DFT results

Calculations on pivalic acid adsorbed on bare (0001) face of ruthenium (surface cell area 1.01 nm²) with rev-vdW-DF2//r2SCAN+rVV10 (remark: this method missed its lab check on desorption) yield a molecular adsorption energy (negative if bound) of -1.05 eV.
With optB88-vdW//r2SCAN+rVV10, we obtain for H2 adsorbed on amorphous HfO2 surface with 6.7 OH groups per nm² following the reaction MoCl5 → MoCl4* + Cl* (surface cell area 1.19 nm²) (remark: not checked against measurements; one patch of a glass that a learned potential made) a molecular adsorption energy (negative if bound) of -0.04 eV.
With rev-vdW-DF2//r2SCAN+rVV10, we obtain for MoCl5 adsorbed on a full inhibitor layer of C6H6 (bound by C6H6 → C6H5* + ½ H2; 2.6 per nm²), less one molecule per cell, on bare (110) face of molybdenum (surface cell area 1.54 nm²) (remark: not checked against measurements; its electronic state is in doubt) a molecular adsorption energy (negative if bound) of -6.01 eV.
Calculations on (ethylcyclopentadienyl)(pyrrolyl)ruthenium adsorbed on amorphous TiO2 with 4.1 OH per nm² (1.46 nm² cell) with r2SCAN+rVV10 (remark: not checked against measurements; one patch of a glass that a learned potential made) yield a molecular adsorption energy (negative if bound) of -1.77 eV.
Calculations on pinacolborane adsorbed on clean TiN(100) surface (surface cell area 1.16 nm²) with r2SCAN+rVV10 (remark: not checked against measurements) yield a molecular adsorption energy (negative if bound) of -1.78 eV.
Calculations on H2 adsorbed on hydroxylated monoclinic ZrO2(-111), with 4.5 bridging OH per nm², carrying the product of Mo(CO)6 → Mo(CO)5* + CO (surface cell area 1.33 nm²) with r2SCAN+rVV10 (remark: not checked against measurements) yield a molecular adsorption energy (negative if bound) of -0.21 eV.
Calculations on H2 adsorbed on a full inhibitor layer of pivalic acid (bound by tBuCOOH + OH* → C5H9O2* + H2O; 0.7 per nm²) on methylated a-SiO2 slab modeling SiOCH, bearing 2.8 Si-CH3 groups and 1.4 OH groups per nm² (surface cell area 1.45 nm²) with HSE06-D3(BJ)//r2SCAN+rVV10 (remark: r2SCAN+rVV10 missed its lab check on layers' densities and losses; one patch of a glass that a learned potential made; the slab may have a lower form) yield a molecular adsorption energy (negative if bound) of -0.11 eV.
Calculations on methoxo(methyl)bis(methylcyclopentadienyl)hafnium adsorbed on a full inhibitor layer of 3-hexyne (bound by hexyne → C6H9* + ½ H2; 3.4 per nm²), less one molecule per cell, on bare (110) face of tungsten (surface cell area 1.48 nm²) with rev-vdW-DF2//r2SCAN+rVV10 (remark: not checked against measurements) yield a molecular adsorption energy (negative if bound) of -0.83 eV.
Calculations on WOCl4 adsorbed on a-Si3N4 slab terminated by NH2 (4.3 nm⁻²) and NH (4.3 nm⁻²) (surface cell area 1.16 nm²) with HSE06-D3(BJ)//r2SCAN+rVV10 (remark: not checked against measurements; includes a surface proton's move; one patch of a glass that a learned potential made; the slab has a lower form) yield a molecular adsorption energy (negative if bound) of -2.28 eV.
With RPBE//r2SCAN+rVV10, we obtain for H2O adsorbed on a full inhibitor layer of (dimethylamino)trimethylsilane (bound by SiMe3(NMe2) → SiC3H9* + C2H6N*; 1.3 per nm²) on clean C54-TiSi2(001) surface (surface cell area 1.57 nm²) (remark: r2SCAN+rVV10 missed its lab check on layers' densities and losses; the slab has a lower form) a molecular adsorption energy (negative if bound) of -0.08 eV.
With r2SCAN+rVV10, we obtain for (cyclopentadienyl)tris(dimethylamido)hafnium adsorbed on a full inhibitor layer of acetylacetone (enol) (bound by Hacac → C5H7O2* + ½ H2; 2.7 per nm²) on bare (111) face of copper (surface cell area 1.48 nm²) (remark: not checked against measurements; the inhibitors move aside, over an unknown barrier) a molecular adsorption energy (negative if bound) of -0.71 eV.
Calculations on HfCl4 adsorbed on a full inhibitor layer of acetic acid (bound by AcOH + OH* → C2H3O2* + H2O; 5.7 per nm²), less one molecule per cell, on w-CoO(0001) with a bridging OH density of 5.7 × 10¹⁴ cm⁻² (Co native oxide model) (surface cell area 1.40 nm²) with rev-vdW-DF2//r2SCAN+rVV10 (remark: not checked against measurements; includes a rearrangement of the surface; this method nearly closes the oxide's gap) yield a molecular adsorption energy (negative if bound) of -1.77 eV.
Calculations on bis(ethylcyclopentadienyl)ruthenium adsorbed on a full inhibitor layer of butylphosphonic acid (bound by BuPO3H2 + OH* → PC4H10O3* + H2O; 5.6 per nm²) on OH-covered Cu2O(100) (5.6 bridging OH per nm²), a model for native Cu oxide (surface cell area 1.43 nm²) with optB88-vdW//r2SCAN+rVV10 (remark: not checked against measurements; crowded by its periodic images) yield a molecular adsorption energy (negative if bound) of -0.70 eV.
Calculations on (dimethylamino)trimethylsilane adsorbed on Si(110) slab with one H adsorbed on each Si atom of the top layer (surface cell area 1.25 nm²) with HSE06-D3(BJ)//r2SCAN+rVV10 (remark: not checked against measurements) yield a molecular adsorption energy (negative if bound) of -0.53 eV.
With HSE06-D3(BJ)//r2SCAN+rVV10, we obtain for HfCl4 adsorbed on a full inhibitor layer of (dimethylamino)trimethylsilane (bound by SiMe3(NMe2) + H* → SiC3H9* + C2H7N; 3.4 per nm²) on amorphous InGaZnO4 with 6.9 OH per nm² (1.16 nm² cell) (remark: not checked against measurements; one patch of a glass that a learned potential made; the slab has a lower form) a molecular adsorption energy (negative if bound) of -0.48 eV.
With HSE06-D3(BJ)//r2SCAN+rVV10, we obtain for trimethylgallium adsorbed on a full inhibitor layer of (dimethylamino)trimethylsilane (bound by SiMe3(NMe2) + H* → SiC3H9* + C2H7N; 2.7 per nm²), less one molecule per cell, on amorphous Al2O3 with 7.2 OH per nm² (1.11 nm² cell) (remark: not checked against measurements; one patch of a glass that a learned potential made; the slab has a lower form) a molecular adsorption energy (negative if bound) of -1.31 eV.
With optB88-vdW//r2SCAN+rVV10, we obtain for tetraisopropoxohafnium adsorbed on a-Ta2O5 (4.7 OH/nm²) (surface cell area 1.27 nm²) (remark: not checked against measurements; one patch of a glass that a learned potential made; the adsorbed molecule has a nearly broken bond; the slab has a lower form) a molecular adsorption energy (negative if bound) of -2.99 eV.
With rev-vdW-DF2//r2SCAN+rVV10, we obtain for SiH2Cl2 adsorbed on Si0.5Ge0.5(100)-(2×1) slab with one H adsorbed on each atom of the surface dimers (surface cell area 1.22 nm²) (remark: not checked against measurements; one random arrangement of the alloy) a molecular adsorption energy (negative if bound) of -0.29 eV.
With RPBE//r2SCAN+rVV10, we obtain for acetic acid adsorbed on OH-terminated disordered RuO2 layer on Ru(0001) at 3.8 OH/nm², modelling native ruthenium oxide (surface cell area 1.57 nm²) (remark: not checked against measurements; its electronic state is in doubt; one patch of a glass that a learned potential made) a molecular adsorption energy (negative if bound) of -0.21 eV.
With HSE06-D3(BJ)//r2SCAN+rVV10, we obtain for B2H6 adsorbed on clean p(2×2)-reconstructed Ge(100) surface with asymmetric dimers (surface cell area 1.28 nm²) (remark: not checked against measurements) a molecular adsorption energy (negative if bound) of -0.46 eV.